crystal & system & theory & remark & density of states N(E) averaged over approximately E$_F$ ± 0.2 eV [states/eV per atom] \\
\hline
InAsS$_4$ & atomically thin sheet, +1% equibiaxial in-plane strain & PBE & doubtful: the average over energy may be far from the value at the Fermi level itself, and can even change the other way & 0.385 \\